Simulation summary

Fe2PtPd (P4/mmm), (110) surface, 3.8 Å film by HSE (remark: doubtful: the run may have ended in a false, metastable or unconverged electronic or spin state) -> work function 4.67 eV